MoO2Br2(a) → MoOBr2(a) + O(a) on the Mo(110) surface with a preadsorbed boron density of 23.2 atoms/nm², surface cell area 1.12 nm² by r²SCAN+rVV10//rev-vdW-DF2 (remark: the same calculation in rev-vdW-DF2 missed its lab check on clean surfaces' barriers) -> transition-state energy referenced to the vapour-phase reactant -1.78 eV, ΔE_a,app (covered − clean), with gas-phase reference states 3.93 eV
reaction Rh(acac)(CO)2* → Rh(acac)(CO)* + CO* on Rh(111) precovered with 23.5 B per nm², 1.57 nm² cell, acac: acetylacetonate by rev-vdW-DF2 (remark: this method missed its lab check on clean surfaces' barriers; the layer has a lower arrangement that the search missed; the surface itself rearranges; the search may have missed a lower arrangement of the layer; only an estimate, as no saddle converged) -> transition-state energy referenced to the vapour-phase reactant -2.78 eV, ΔE_a,app (covered − clean), with gas-phase reference states 0.25 eV
the reaction IrH(CO)4* → Ir(CO)4* + H* on Ir(111) by RPBE//rev-vdW-DF2 (remark: it probably has a faster way to split; only an estimate, as no saddle converged; a reactant or product has no intact minimum) -> transition-state energy referenced to the vapour-phase reactant -1.62 eV
reaction Si2H6* → 2 SiH3* on Si-terminated tetragonal MoSi2(112) precovered with 12.1 O per nm², surface cell area 1.24 nm² by rev-vdW-DF2 (remark: this method missed its lab check on clean surfaces' barriers; the layer has a lower arrangement that the search missed; the surface itself rearranges; the layer rearranges into a lower form than its reference; may include a further rebuilding of the surface; only an estimate, as no saddle converged) -> transition-state energy referenced to the vapour-phase reactant 1.49 eV
splitting of surface-bound N2H4 into 2 surface-bound NH2 fragments on the (0001) face of ruthenium already carrying 9.8 NH per square nanometer, surface cell area 1.02 nm² by optB88-vdW//rev-vdW-DF2 (remark: the same calculation in rev-vdW-DF2 missed its lab check on clean surfaces' barriers; the barrier may be too high, as the path starts above the reactants' lowest state; the layer rearranges into a higher form than its reference, and a lower one may exist; any barrier to entering the layer is left out) -> transition-state energy referenced to the vapour-phase reactant -0.23 eV
elementary step *SiH3N(C(CH3)(NCH(CH3)2))(CH(CH3)2) → *SiH3 + *iPr-amd on the Si termination of CoSi2(111), iPr-amd: N,N'-diisopropylacetamidinate by RPBE//rev-vdW-DF2 -> transition-state energy referenced to the vapour-phase reactant 1.52 eV
dissociation of adsorbed Al(CH3)3 into adsorbed Al(CH3)2 and CH3 on Cu-precovered, Al-terminated θ-CuAl2(001) (21.9 Cu/nm²), surface cell area 1.46 nm² by rev-vdW-DF2 (remark: this method missed its lab check on clean surfaces' barriers; the layer has a lower arrangement that the search missed; the barrier may be too high, as the path starts above the reactants' lowest state; the surface itself rearranges; counts from the reactant's rearranged layer; the top may be too high, as its layer is in a higher form than the reactant's; the layer is metastable) -> transition-state energy referenced to the vapour-phase reactant -1.11 eV, ΔE_a,app (covered − clean), with gas-phase reference states -0.29 eV
the reaction AlHF2* → AlF2* + H* on Al/Ir-terminated IrAl(110) by r²SCAN+rVV10//rev-vdW-DF2 (remark: the same calculation in rev-vdW-DF2 missed its lab check) -> transition-state energy referenced to the vapour-phase reactant -3.30 eV
cyclo[CH(SiH3)CHCHCHCH]* → cyclo[CH(SiH2)CHCHCHCH]* + H* on Si-terminated RhSi(011) (MnP type, b < a < c) by optB88-vdW//rev-vdW-DF2 (remark: the same calculation in rev-vdW-DF2 missed its lab check; the barrier may be too low, as DFT didn't follow the whole path; it probably has a faster way to split) -> transition-state energy referenced to the vapour-phase reactant -1.53 eV
reaction tmeda* → CH3N(CH3)CH2CHN(CH3)CH3* + H* on Al/Ni-terminated NiAl(110), tmeda: tetramethylethylenediamine by RPBE//rev-vdW-DF2 -> transition-state energy referenced to the vapour-phase reactant 1.48 eV
surface reaction CH2NH(ads) → CHNH(ads) + H(ads) on C49-TiSi2(021) with Si termination (lattice parameters a < c < b) by r²SCAN+rVV10//rev-vdW-DF2 (remark: the same calculation in rev-vdW-DF2 missed its lab check) -> transition-state energy referenced to the vapour-phase reactant -1.26 eV
Si3H8* → SiH3SiH2* + SiH3* on Si-terminated NiSi2(111) by RPBE//rev-vdW-DF2 -> transition-state energy referenced to the vapour-phase reactant 1.35 eV
the reaction SiBr3CH3* → SiBr2CH3* + Br* on Si-terminated Mo3Si(110) by r²SCAN+rVV10//rev-vdW-DF2 (remark: the same calculation in rev-vdW-DF2 missed its lab check; DFT didn't follow the whole path) -> transition-state energy referenced to the vapour-phase reactant -0.42 eV